[rev-vdW-DF2] TaF* dissociation to Ta* + F* on F-precovered (8.6 nm⁻²) Al-terminated Al3Ta(110), surface cell area 1.4 nm² (remark: the barrier may be too high, as the path starts above the reactants' lowest state; the saddle has no imaginary mode on a rigid slab; the surface itself rearranges; the layer rearranges into a higher form than its reference, and a lower one may exist): Ta-F separation at the saddle point for the dissociating bond = 3.23 angstrom, zero-point energy correction to the forward activation energy = -0.01 eV